gaseous MoOClBr⁻, doublet, anion of: bromochlorooxomolybdenum by ωB97X-D3(BJ) → zero-point energy 0.128 eV
gaseous CH2FCHF⁺, singlet, cation of: 1,2-difluoroethyl radical by ωB97X-D3(BJ) → zero-point energy 1.307 eV, lowest harmonic wavenumber 218 cm-1, highest harmonic wavenumber 3147 cm-1
gaseous AsH2Ph, name: phenylarsine by ωB97X-D3(BJ) → zero-point energy 2.929 eV
gaseous pyridine⁺, doublet, cation of: pyridine by ωB97X-D3(BJ) → zero-point energy 2.384 eV